Computed values

tetragonal Mg₄Ga₂N [I4₁/amd] | HSE06 | calculated band gap Eg: 0.00 eV
D022 NbAl3 [I4/mmm], Be substituting for Al (site 1 of 2), 3.7% Be | r2SCAN | mean density of states in a window of roughly ±0.4 eV centred on EF: 0.198 states/eV per atom
hexagonal Mg₃Ga [P6̄m2] | r2SCAN | volume per atom: 20.9 Å³ per atom
monoclinic Ba₆Ag₅Ga [C2/m], neutral V(Ba) center (14-fold site), 24-atom supercell | r2SCAN (remark: doubtful: the cell, or its vacuum, may be too small for this result) | mean density of states in a window of roughly ±0.4 eV centred on EF: 0.716 states/eV per atom